Q: What does r²SCAN give for the (010) surface of Nb3C in Pmmn (remark: on (010), nearest to Nb)?
A: The H2O dissociation barrier relative to the adsorbed molecule at the r2SCAN level is 0.17 eV and the r²SCAN transition state energy for dissociative chemisorption of H2O is -0.984 eV.

Task: estimate the r²SCAN result for a (010)-oriented surface of AgGa in Pmmn (remark: on (010), O next to Ga, H to Ag).
Answer: H2O dissociation barrier relative to the adsorbed molecule at the r2SCAN level 1.31 eV, DFT-r2SCAN reaction barrier for H2O dissociation starting from the free molecule and clean surface 1.16 eV and r²SCAN transition state energy for dissociative chemisorption of H2O 1.159 eV

Q: What does r²SCAN give for a (001)-oriented surface of α-As2BaZn2 (remark: on (001), O next to Ba, H to As and Ba)?
A: The H2O dissociation barrier relative to the adsorbed molecule at the r2SCAN level is 0.20 eV and the r²SCAN transition state energy for dissociative chemisorption of H2O is -0.62 eV.

Task: estimate the r²SCAN result for a (130)-oriented surface of Cu2Ge3Hf3 in Cmcm (remark: on (130), next to Hf).
Answer: H2O dissociation barrier relative to the adsorbed molecule at the r2SCAN level 0.30 eV, EFS(H2O dissociation, adjacent fragments, r²SCAN) -2.85 eV and r²SCAN transition state energy for dissociative chemisorption of H2O -0.703 eV